1. WN [P63mc], -2.4% biaxial strain in the (0001) plane: PET-MAD-S 1.6 (machine-learned potential) strain energy per atom 7.848 meV atom⁻¹, mean in-plane normal stress in the tension-positive convention -4.822 GPa
2. rock-salt HfB: optB88-vdW bulk modulus B0 174 GPa
3. Sb4S3Te3 [C2/m]: SevenNet-0+D3(BJ) (machine-learned potential) E_f -0.19 eV per atom
4. ordered Nb₀.₅Ta₀.₅Ga₃ [C2/m]: LDA mean density of states in a window of roughly ±0.2 eV centred on EF 0.174 states/eV per atom
5. Si2GeO6 [C2], -3% biaxial strain in the (001) plane, other dimensions held: CHGNet 0.3.0 (machine-learned potential) strain energy per atom 5.896 meV atom⁻¹, mean in-plane normal stress in the tension-positive convention -2.309 GPa
6. ordered In₀.₂₅Ga₀.₂₅Al₀.₅As₀.₂₅P₀.₅Sb₀.₂₅ [Pm], +2.25% [001]/[010] shear strain: PBEsol mean nearest-neighbour distance 2.441 Å, distance from gallium to the closest atom in its first coordination shell 2.374 Å, longest Ga bond length in the first coordination shell 2.582 Å
7. SbB5P6 [Cm]: PET-OMAD-S (machine-learned potential) E_f -0.11 eV per atom
8. rhenium molybdenum selenide (ReMoSe₄), 2D form: LDA WF 4.55 eV
9. ordered InSe₀.₅S₀.₅, 2D form, -1.2% in-plane biaxial strain: PET-MAD-S 1.6 (machine-learned potential) strain energy per atom 2.464 meV atom⁻¹, avg. in-plane σ2D (tension > 0) -1.004 N/m
10. ordered Nb₀.₅Ta₀.₅MoSi₂ [Pmmm]: PBEsol mean density of states in a window of roughly ±0.2 eV centred on EF 0.595 states/eV per atom
11. WSSe [P3m1], +2.4% isotropic strain within the (0001) plane: LDA electron effective mass 0.41 m_0
12. Ge3Si [P-4m2], -2% biaxial strain in the (100) plane: GW (G₀W₀@PBE) (remark: doubtful: the step to a band edge, which was taken from another method's bands, may not hold here) calculated VBM–CBM gap 0.52 eV